Calculated properties

1. B2 Ba2 Mg2 O10 Te1 (Cmce): DFT (r2SCAN) vibrational free energy (50 K) 83 meV/atom, vibrational free energy (100 K) 81 meV/atom, vibrational free energy (200 K) 73 meV/atom, vibrational free energy (298 K) 57 meV/atom, vibrational free energy (600 K) -23 meV/atom, vibrational free energy (1000 K) -181 meV/atom
2. Ir3Si4 (Pnma): DFT (r2SCAN) mean phonon frequency (Ir) 139 cm-1, mean phonon frequency (Si) 346 cm-1